Computed values

According to r2SCAN, Cs2Rb3F5 (C2/m) has a CBM effective mass of 0.51 m_0.

At the r2SCAN+rVV10 level, Fr2NaAcI6 (Fm-3m) shows a CBM effective mass of 0.59 m_0.

At the r2SCAN+U level, NaNi2RuO6 (R3, #146) shows a CBM effective mass of 4.40 m_0.

At the r2SCAN+rVV10 level, MgHgTe2 (P3m1, #156) shows a CBM effective mass of 0.32 m_0.